DD-PBE0 + transition-state theory with r²SCAN prefactors run on H interstitial in amorphous In-Hf-Zn-O (In:Hf:Zn = 3:1:2), sample-averaged value (remark: a learned potential made the glass; the activation energy is too high, to judge by measurements on In-Ga-Zn oxides) finished: log10 of the defect's diffusivity in cm²/s (at 100 °C, Fermi level at the conduction band minimum, with trapping at charge -1) = -21.0, log10 of the defect's diffusivity in cm²/s (at 200 °C, Fermi level at the conduction band minimum, with trapping at charge -1) = -16.8, log10 of the defect's diffusivity in cm²/s (at 300 °C, Fermi level at the conduction band minimum, with trapping at charge -1) = -14.1, log10 of the defect's diffusivity in cm²/s (at 400 °C, Fermi level at the conduction band minimum, with trapping at charge -1) = -12.2
HISS + transition-state theory with r²SCAN prefactors run on a-In-Ti-O (In:Ti = 5:1) containing an H_i defect, simulation cell of 155 atoms, sample ID 1 (remark: a learned potential made the glass; the activation energy is too high, to judge by measurements on In-Ga-Zn oxides; the highest saddle's energy is only estimated) finished: log10 of the defect's diffusivity in cm²/s (charge +1, at 100 °C) = -21.8, log10 of the defect's diffusivity in cm²/s (charge +1, at 200 °C) = -17.3, log10 of the defect's diffusivity in cm²/s (charge +1, at 300 °C) = -14.3, log10 of the defect's diffusivity in cm²/s (charge +1, at 400 °C) = -12.2
HISS + transition-state theory with r²SCAN prefactors run on a-In-Ge-O (In:Ge = 5:1) containing an H_i defect, simulation cell of 155 atoms, sample ID 1 (remark: a learned potential made the glass; the activation energy is too high, to judge by measurements on In-Ga-Zn oxides) finished: log10 of the defect's diffusivity in cm²/s (charge +1, at 100 °C) = -13.3, log10 of the defect's diffusivity in cm²/s (charge +1, at 200 °C) = -10.9, log10 of the defect's diffusivity in cm²/s (charge +1, at 300 °C) = -9.4, log10 of the defect's diffusivity in cm²/s (charge +1, at 400 °C) = -8.3
HSE06 + transition-state theory with r²SCAN prefactors run on a-Ga-Zn-O (Ga:Zn = 1:2) containing an H_i defect, simulation cell of 156 atoms, sample ID 1 (remark: a learned potential made the glass; the activation energy is too high, to judge by measurements) finished: log10 of the defect's diffusivity in cm²/s (charge +1, at 100 °C) = -17.1, log10 of the defect's diffusivity in cm²/s (charge +1, at 200 °C) = -13.8, log10 of the defect's diffusivity in cm²/s (charge +1, at 300 °C) = -11.7, log10 of the defect's diffusivity in cm²/s (charge +1, at 400 °C) = -10.2